DFT results

crystal & symmetry & case & experiment & functional & remark & result \\
\hline
Th2Pd & I4/mcm, no. 140 & - & - & DFT-r2SCAN & - & softest optical mode frequency at q = 0 (negative if unstable) 60.42 cm^-1 \\
BaCdSb2 & I4/mmm, no. 139 & - & - & RPBE & - & atomic volume 34.3 A^3/atom \\
zinc blende CdSe & - & - & band gap = 1.7 eV (zincblende, 300 K) & DFT-HSE06 & - & calculated bandgap energy 1.56 eV \\
ordered W0.5Mo0.5O3 & Amm2, no. 38 & - & - & GLLB-SC & doubtful & direction-averaged hole mass m_h (harmonic mean) 2.369 mₑ \\
ordered WS0.5Se1.5 & P3m1, no. 156 & - & - & DFT (LDA) & doubtful: it includes the strain energy of another functional's geometry & ΔH_f -0.65 eV atom⁻¹ \\
InF & Fm-3m, no. 225 & - & - & DFT (LDA) & - & direction-averaged hole mass m_h (harmonic mean) 0.198 mₑ \\
CaTi2Mn2O9 & Pmmn & - & - & PBE+U & - & highest spin moment of any atom 3.030 μB \\
LaHfCoAu & Amm2, no. 38 & - & - & PW91 & - & near-Fermi-level density of states (DOS, window half-width ≈ 0.2 eV) 0.852 states/eV per atom; average Fermi velocity 3.388 10⁵ m/s \\
AgNO3 & R-3c, no. 167 & - & AgNO3 (Pbca): formation enthalpy = -124.39 kJ/mol (298.15 K) & SevenNet-l3i5 (machine-learned potential) & - & ΔH_f -0.27 eV atom⁻¹ \\
SnPbZr2O6 & Pmm2, no. 25 & -0.75% uniaxial strain along [010] & - & DFT-PBE & - & d_max from Zr to its first coordination shell 2.419 angstrom; average strain perpendicular to the loading direction 0.310 % \\
LiScAlNbO6 & Pm & - & - & DFT-PBEsol & - & calculated density 3.653 g/cm³; mean nearest-neighbour distance 1.882 angstrom; a-axis lattice constant 5.113 angstrom; unit-cell parameter b 3.338 angstrom; lattice parameter c 7.536 angstrom; conventional-cell β 108.8 degrees \\
SnGe5 & P3m1 & at 1.5 GPa & - & TPSS & - & calculated bandgap energy 0.00 eV \\